Simulation summary

r2SCAN meta-GGA run on tetragonal KTlSe2 (potassium thallium selenide) (I4/mcm) finished: lattice constant a = 8.143 Å, lattice constant c = 7.135 Å, density = 5.636 g/cm³, mean distance to the nearest neighbour = 2.897 Å, mean distance from Se to its 2 nearest neighbours = 2.699 Å
r2SCAN meta-GGA run on chalcopyrite AgInSe2 (I-42d) finished: lattice constant a = 6.151 Å, lattice constant c = 11.87 Å, density = 5.627 g/cm³, mean distance to the nearest neighbour = 2.621 Å [lab value: a = 6.102, c = 11.69 Å (chalcopyrite, 298 K), density 5.81 g/cm³ (chalcopyrite, X-ray)]
r2SCAN meta-GGA run on monoclinic Ag1 Cu1 Ge1 S2 Te1 (Cm), biaxial ε∥ = -1.5%, (010) plane finished: lattice constant a = 12.79 Å, lattice constant b = 4.065 Å, lattice constant c = 5.750 Å, density = 5.355 g/cm³, mean distance to the nearest neighbour = 2.346 Å, shortest distance from Ge to its first shell of neighbours = 2.201 Å
r2SCAN meta-GGA run on cubic W-Ru-Zn compound WRu2Zn (Fm-3m), at a pressure of 10 GPa finished: lattice constant a = 6.011 Å, density = 13.80 g/cm³, mean distance to the nearest neighbour = 2.603 Å